ZnBa2Cl6 (space group Fm-3m), temperature: 600, doping: 21
functional: r2SCAN's bands with HSE06's correction to the gap (without spin-orbit coupling)
theoretical energy gap E_g of the underlying band structure (overlap taken as negative): 5.13 eV

wurtzite ZnS, temperature: 900, doping: 20
functional: r2SCAN's bands with HSE06's correction to the gap (without spin-orbit coupling)
theoretical energy gap E_g of the underlying band structure (overlap taken as negative): 3.35 eV

SbAsTe3 (space group P3m1), temperature: 300, doping: 18
functional: r2SCAN's bands with HSE06's correction to the gap (without spin-orbit coupling)
theoretical energy gap E_g of the underlying band structure (overlap taken as negative): 0.53 eV